DFT-r2SCAN gives Co substituting for Al at the Σ5 (310)[001] symmetric tilt grain boundary in θ-CuAl2 (2.2 solute atoms/nm²) (remark: may include another fault beside the boundary) a nearest-neighbor Co-Al distance (shortest) of 2.27 Å, a nearest-neighbor Co-Cu distance (shortest) of 2.56 Å and a solute-induced expansion normal to the boundary (relative to the clean boundary) of -0.24 Å.